At the r²SCAN+SOC level, Mg2Lu2Zr (I4/mmm, no. 139) shows an average DOS within approximately ±0.2 eV of the Fermi level of 0.669 states/eV per atom.
At the HSE level, Sn2Si3C4Ge (P3m1, no. 156) shows a softest optical mode frequency at q = 0 (negative if unstable) of 72.98 cm⁻¹.
At the SevenNet-0 (machine-learned potential) level, YScAu2O6 (P2/m, no. 10) shows an average volume per atom of 14.1 Å³/atom.
According to LDA, SrCF (C2/m, no. 12) has an average volume per atom of 16.6 Å³/atom.